First-principles data

amorphous oxide of In and Ga in the atomic ratio 1:1, O atom (neighbours Ga at 1.84 Å (which has 4 O), Ga at 1.85 Å (4 O), In at 2.39 Å (4 O); 3.16 Å from the defect) at an O vacancy holding one H (charge -1; as H on metal; the missing O was bonded to 3 In; nearest metals In at 1.6 Å, In at 2.1 Å, Ga at 3.1 Å, In at 3.5 Å and In at 3.6 Å) | HSE06 ΔSCF on r2SCAN geometries (remark: not checked against measurements; a learned potential made the glass; it may ionize in a larger cell; metals trap two of the electrons, and in HSE06 such forms are almost never as stable as charge +1; without the cell's charged background, about 0.2 eV higher per unit of positive charge) | core-level O 1s binding-energy shift (relative to its element's mean in the defect-free film) -0.20 eV
wurtzite ZnO, defect pair of a tin-for-zinc substitution and an interstitial hydrogen atom (Sn_Zn–H_i), charge +1, atom: O with 1 H at 0.98 Å and 3 Zn at 2.03 to 2.04 Å, 1.0 Å from the defect | PBEsol ΔSCF on r2SCAN geometries (remark: such values missed their lab check) | core-level O 1s binding-energy shift (relative to the perfect crystal) 1.58 eV
amorphous HfO2 with 6.7 OH per nm², O atom (bonded to C, and to Hf of the surface) of intact adsorbed acetic acid, coverage 0.84 per nm² | HSE06 ΔSCF on r2SCAN+rVV10 geometries (remark: not checked against measurements; one small patch, and a learned potential made the glass) | core-level O 1s binding-energy shift (relative to O bonded to C in gaseous AcOH) -0.86 eV
amorphous oxide of In and Zn in the atomic ratio 1:1, O atom (neighbours In at 2.15 Å (which has 5 O), In at 2.25 Å (6 O), In at 2.30 Å (5 O), In at 2.44 Å (6 O); 2.31 Å from the defect) at interstitial H (charge -1; as H on metal; nearest metals In at 1.7 Å, In at 1.9 Å, In at 2.7 Å, In at 2.8 Å and In at 3.4 Å) | r2SCAN ΔSCF (remark: not checked against measurements; a learned potential made the glass; usually not the lowest form at this charge; without the cell's charged background, about 0.2 eV higher per unit of positive charge) | core-level O 1s binding-energy shift (relative to its element's mean in the defect-free film) -0.19 eV
monoclinic ZrO2, silver-for-zirconium substitution (AgZr), charge -1, atom: O with 1 Ag at 1.96 Å and 2 Zr at 2.04 to 2.20 Å, 2.0 Å from the defect | r2SCAN ΔSCF (remark: such values missed their lab check) | core-level O 1s binding-energy shift (relative to the same site in the perfect crystal) -0.17 eV | core-level O 1s binding-energy shift (relative to the mean over O's sites in the perfect crystal) -0.39 eV | initial-state part of the O 1s shift (relative to the same site in the perfect crystal) 0.40 eV | final-state (screening) part of the O 1s shift (relative to the same site in the perfect crystal) -0.57 eV
GeO2 on Ge(110), O atom (bonded to 2 Ge at 1.74 to 1.79 Å with an angle of 132°; 0.1 Å into the amorphous GeO2 from the interface) in a stack | PBEsol ΔSCF on HSE06 geometries (remark: atoms' shifts narrowly missed their lab check; one small model of the interface) | core-level O 1s binding-energy shift (relative to the mean line inside the amorphous GeO2) -0.80 eV | initial-state part of the O 1s shift (relative to the mean line inside the amorphous GeO2) 0.05 eV | final-state (screening) part of the O 1s shift (relative to the mean line inside the amorphous GeO2) -0.85 eV
nitrided SiO2 on the polar faces of 4H-SiC, O atom (bonded to 2 Si at 1.62 to 1.63 Å with an angle of 150°; 4.6 Å into the amorphous SiO2 from the interface at the Si face (0001) of 4H-SiC) in a stack | r2SCAN ΔSCF on HSE06 geometries (remark: atoms' shifts narrowly missed their lab check; one small model of the interface) | core-level O 1s binding-energy shift (relative to the mean line inside the amorphous SiO2) 0.18 eV
α-cristobalite SiO2(101) slab with single (Q3) silanols at a coverage of 4.9 nm⁻², O atom (in a molecule with no bond to the surface; bonded to H and C; donating an H bond to O) of intact adsorbed HCOOH, coverage 0.61 per nm² | r2SCAN ΔSCF on r2SCAN+rVV10 geometries (remark: not checked against measurements) | core-level O 1s binding-energy shift (relative to O bonded to H and C in gaseous HCOOH) -0.81 eV | initial-state part of the O 1s shift (relative to O bonded to H and C in gaseous HCOOH) 0.29 eV | final-state (screening) part of the O 1s shift (relative to O bonded to H and C in gaseous HCOOH) -1.10 eV